First-principles data

a single Co adatom on Cu(111) with Al in a quarter of its top layer
functional: RPBE
remark: not checked against measurements; the added element's arrangement is assumed
hopping diffusion barrier in the easiest direction: 0.073 eV

single Mo adatom on 1 ML pseudomorphic Pt/Ru(0001)
functional: DFT-PBEsol
remark: not checked against measurements; the added element's arrangement is assumed
hopping diffusion barrier in the easiest direction: 0.180 eV

single Mo adatom on W(110) with Co in a quarter of its top layer
functional: DFT-PBEsol
remark: not checked against measurements; the added element's arrangement is assumed
hopping diffusion barrier in the easiest direction: 1.392 eV
barrier for exchange with a surface atom: 1.472 eV

single Cu adatom on 1 ML pseudomorphic Pd/Mo(110)
functional: DFT-PBEsol
remark: not checked against measurements; the added element's arrangement is assumed
hopping diffusion barrier in the easiest direction: 0.329 eV

single Ru atom adsorbed on the Ta(110) surface at a biaxial tensile strain of 3%
functional: DFT-PBEsol
remark: not checked against measurements
hopping diffusion barrier in the easiest direction: 0.749 eV

single Cu adatom on graphene under 3% of biaxial tension
functional: r2SCAN+rVV10
remark: this method missed its lab check on barriers
hopping diffusion barrier in the easiest direction: 0.011 eV

individual Mo atom on an uncovered TaC(100) substrate
functional: rev-vdW-DF2
remark: the same calculation in r2SCAN+rVV10 missed its lab check on barriers
hopping diffusion barrier in the easiest direction: 0.165 eV

single Cu adatom on Co(0001) with Ni in a quarter of its top layer
functional: r2SCAN+rVV10
remark: not checked against measurements; the added element's arrangement is assumed
hopping diffusion barrier in the easiest direction: 0.077 eV

a single H adatom on monolayer WSe2
functional: DFT-PBEsol
remark: the same calculation in r2SCAN+rVV10 missed its lab check on barriers
hopping diffusion barrier in the easiest direction: 1.241 eV

single Ir adatom on a pseudomorphic Ru bilayer on Ir(111)
functional: DFT-PBEsol
remark: not checked against measurements; the added element's arrangement is assumed
hopping diffusion barrier in the easiest direction: 0.631 eV

isolated Zr adatom on the clean p(2×2) buckled-dimer Si(100) surface
functional: DFT-PBEsol
remark: the same calculation in r2SCAN+rVV10 missed its lab check on barriers
hopping diffusion barrier in the easiest direction: 1.918 eV

a single F adatom on bare TiN(111), ending in Ti
functional: r2SCAN+rVV10
remark: this method missed its lab check on barriers; the program warned about an electronic state; the slab's magnetism may be an artefact
hopping diffusion barrier in the easiest direction: 0.420 eV

single ruthenium adatom on rhodium (111) subjected to 3% in-plane biaxial compression
functional: DFT-PBEsol
remark: not checked against measurements
hopping diffusion barrier in the easiest direction: 0.142 eV